With r2SCAN+rVV10, we obtain for the band of the Si-O stretch of OH bonded to Si (mixed with the bend of OH bonded to Si; motion of the slab's own bonds; 3 modes per cell) at the reacting site before the step O-H* + SiMe2(NMe2)2 → O-SiMe(NMe2)2* + CH4 on alpha-cristobalite SiO$_{2}$ (101) surface carrying 4.9 × 10¹⁴ single silanols/cm² (in-plane cell area of 1.6 nm²) a mean length of the stretching bonds of 1.630 Å, a Cartesian force constant between the bond's two atoms (along the bond) of 26.3 eV/Å² and a share of the named motion in the band of 54 %.